Computed values

1. Ag1 Pd5(010) (space group #65), t_film = 17.6 Å: r2SCAN+D3(BJ)-ATM+SOC vacuum work function 5.09 eV
2. Ti2CrZn (space group P4/mmm): r2SCAN+SOC average DOS within approximately ±0.4 eV of the Fermi level 0.973 states/eV per atom